Tersoff (force field) predicts that tetragonal SiGe9 in No. 119 (remark: without LO-TO splitting) has a highest-frequency Γ mode without LO–TO splitting of 432 cm⁻¹.